Computed values

GGA-PBE predicts that MoCu (R-3m) has a density of states N(E) averaged over approximately E<sub>F</sub> ± 0.2 eV of 0.719 states/eV per atom and an average v<sub>F</sub> of 5.834 10⁵ m/s.